Formula	Space group	System	Theory	Calculated E_gap [eV]
hexagonal Al6PtGe2	P-62m	-	HISS	0.0
tetragonal ZnCu2Br4	P-42m	at 4.5 GPa	HISS	3.5